When Zr at the Σ13 (320)[001] symmetric tilt grain boundary in fcc Cu (substituting for Cu 1.3 Å from the boundary plane, one solute atom per 0.69 nm²) is calculated with r²SCAN (remark: this method missed its lab check), the segregation energy from a substitutional site in bulk Cu (negative if bound) is -0.32 eV. We ran r²SCAN on Zr at the Cu/TiN coincidence phase boundary with (111) planes facing each other and N-terminated TiN (area per solute 0.66 nm², supercell with 4:3 surface cells, rotation angle 30°, in-plane strains in TiN of -2.4% and -2.4%) (remark: not checked against measurements; an idealized interface, with no sites tried inside the TiN; the two sides sheared, so it depends on the coverage) and found that its segregation energy from a substitutional site in bulk Cu (negative if bound) (most stable site) is -2.65 eV. When Sn at the coincidence interface of Cu(111) with N-terminated WC-type TaN(0001) (substituting on the most open Cu site, one solute atom per 0.66 nm², matched at 4:3 surface cells, rotated by 30°, TaN strained by -0.6% and -0.6%) is calculated with r²SCAN (remark: not checked against measurements; an idealized interface, with no sites tried inside the TaN), the segregation energy from a substitutional site in bulk Cu (negative if bound) is 0.07 eV.